Calculated properties

| Compound | Case | Theory | Remark | ΔE_vac vs. the unmodified surface (referenced to the potential deep in the slab) [eV] |
|---|---|---|---|---|
| hydroxylated rutile SnO2(110), with 4.7 terminal OH and 4.7 bridging OH per nm², after replacing 9.3 OH per nm² by Cl | 1.29 nm² slab cell | r2SCAN+rVV10 | sensitive to the slab's thickness | 1.24 |
| initially bare monoclinic HfO2(-111), after replacing 6.9 O per nm² by 2 F each | 1.31 nm² cell | HSE06//r2SCAN+rVV10 | - | 2.81 |
| Cl-covered Si(100) at 1.7 Cl atoms/nm², starting from the clean p(2×2) buckled-dimer surface | 1.18 nm² slab cell | RPBE//r2SCAN+rVV10 | r2SCAN+rVV10 missed its lab check on level shifts | 0.26 |
| OH-terminated a-Al2O3 with 7.2 HCl/nm² adsorbed (rearranged structure) | 1.11 nm² slab cell | r2SCAN+rVV10 | a rebuilt layer, which a real surface needn't reach; one patch of a glass that a learned potential made | 1.81 |
| HBr-adsorbed AlN(10-10) (surface density 2.2 HBr nm⁻², no preadsorbed species) | 0.93 nm² slab cell | HSE06//r2SCAN+rVV10 | - | 1.05 |
| fluorinated wurtzite-type ZnO(10-10) (restructured, F-bearing) after a surface HF uptake of 4.5 molecules/nm² | 1.34 nm² slab cell | HSE06//r2SCAN+rVV10 | a rebuilt layer, which a real surface needn't reach | -0.53 |
| a rearranged form of bare β-Si3N4(0001), after replacing 0.7 N per nm² by 3 F each | 1.50 nm² cell | r2SCAN+rVV10 | a rebuilt layer, which a real surface needn't reach | 0.27 |
| a rearranged form of fluorinated rutile TiO2(110), with terminal F and bridging F, after adsorbing 1.7 HF per nm² | 1.15 nm² cell | HSE06//r2SCAN+rVV10 | a rebuilt layer, which a real surface needn't reach; sensitive to the slab's thickness | -0.50 |